DFT results

Compound	Space group	Theory	Formation energy [eV/atom]
SbAsO3	P21/c	DFT-PBE	-1.23
cubic magnesium rhodium boride (MgRh3B)	Pm-3m, #221	DFT-r2SCAN	-0.41
trigonal Mg5TeO6(TeO3)2	P3, #143	r2SCAN+rVV10	-2.14
orthorhombic intermetallic Ca2Pt2In	Immm, #71	DFT-r2SCAN	-0.97
orthorhombic magnesium vanadium oxide (MgVO3)	Pnma, #62	DFT-r2SCAN	-2.79
tetragonal calcium tantalum oxide (CaTa2O6)	P4/mmm, #123	DFT-r2SCAN	-3.24
LiLu2RuO6	P21/c	DFT-r2SCAN	-2.69
rhombohedral rubidium uranium selenide (RbUSe2)	R-3m, #166	DFT-PBE	-1.22
orthorhombic Ba2MnO2(CO3)	Pmc21, #26	DFT-r2SCAN	-2.38
tetragonal magnesium ruthenium oxide (MgRu2O6)	P42/mnm, #136	DFT-r2SCAN	-1.53
cubic intermetallic TaGa4	F-43m, #216	DFT-r2SCAN	-0.04
tetragonal barium titanium sulfide (Ba3TiS5)	I4/mcm, #140	r2SCAN+rVV10	-2.22
cubic CaMn3Si4O12	Im-3, #204	r2SCAN+U	-2.66
monoclinic zirconium tantalum boride (ZrTaB5)	C2/m, #12	DFT-r2SCAN	-0.73
cubic cesium thallium fluoride (Cs3TlF6)	Fm-3m, #225	DFT-HSE06	-2.48
VO(OH)2	Imm2	r2SCAN+rVV10	-1.87
orthorhombic intermetallic Sc12Ru4InGa	Immm, #71	DFT-r2SCAN	-0.46
Mg4CdZnN4	R-3m	DFT-r2SCAN	-0.56
tetragonal intermetallic NpIr2Sn2	P4/nmm, #129	DFT-r2SCAN	-0.45
Ni2PtP6	P21	DFT-r2SCAN	-0.51
Li2MnOSe	Pmma	DFT-r2SCAN	-1.62
monoclinic Tl3Fe2Br2Cl7	Cm, #8	r2SCAN+U+rVV10	-1.05
Li2NbF6	P-31m	DFT-r2SCAN	-3.26
tetragonal strontium lanthanum aluminum oxide (SrLa2Al2O7)	I4mm, #107	r2SCANh	-3.54